First-principles data

Q: What does binary-encounter-Bethe (BEB) theory on G0W0 levels//ωB97X-D3(BJ) give for gaseous GaF2I (name: difluoroiodogallium) (remark: not checked against measurements)?
A: The total ionisation cross section σ<sub>ion</sub> for 100 eV electrons is 9.46 Å², the total ionisation cross section σ<sub>ion</sub> for 200 eV electrons is 8.00 Å², the total ionisation cross section σ<sub>ion</sub> for 500 eV electrons is 5.11 Å² and the total ionisation cross section σ<sub>ion</sub> for 1000 eV electrons is 3.25 Å².

Q: What does PBEsol on r2SCAN geometries give for Os at an interstitial site in vanadium nitride [P-6m2] (remark: not checked against measurements; it pushes an atom of V off its site)?
A: The dissolution energy of Os, referenced to bulk Os is 13.11 eV.

Task: estimate the RPBE on rescaled r2SCAN geometries result for I at an interstitial site in ruthenium aluminide [Pm-3m] (I takes a site of Al and pushes that atom out, under 1 bar each of HI and H2, if no compound forms) (remark: not checked against measurements; the lowest interstitial has a host atom off its site, which may take a high barrier to reach; the small cell strains the interstitial, raising its energy).
Answer: log10 of the equilibrium concentration of dissolved I in atoms per host atom at 100 °C -118.1, log10 of the equilibrium concentration of dissolved I in atoms per host atom at 400 °C -67.6 and log10 of the equilibrium concentration of dissolved I in atoms per host atom at 800 °C -44.1

Task: estimate the r2SCAN molecular dynamics result for the recoil ejection of SiHCl from the surface of Si(100)-(2×1), with one H on each dimer atom, then modified (added HCl: 2.5 per nm²) (kick along the outward normal to the group SiHCl as a whole, which has 2 Si-Si bonds to the surface and whose Si lies 3.12 Å below the highest atom, 1.18 nm² cell at 0 K, one trajectory after a recoil of 7.115 eV).
Answer: restoring force on the SiHCl group at t = 191.17 fs 0.05 eV/Å